DFT results

When the gas-phase reaction BH2N(CH3)2 → BH2NCH3 + CH3 is calculated with r2SCAN-D4//PBE0-D3(BJ) (remark: not checked against measurements), the reaction enthalpy at 298 K is 327.3 kJ/mol.
When a Zn atom (bonded to 4 O; 3.06 Å from the defect) at interstitial H (charge -1; as H on metal; nearest metals Zn at 1.6 Å, Zn at 1.7 Å, In at 2.7 Å, Zn at 2.7 Å and In at 2.8 Å) in amorphous In-Zn-O with In:Zn = 1:3 is calculated with LAK on r2SCAN geometries (remark: such values missed their lab check; a learned potential made the glass; usually not the lowest form at this charge), the quadrupole coupling C_Q of ⁶⁷Zn is 13.5 MHz.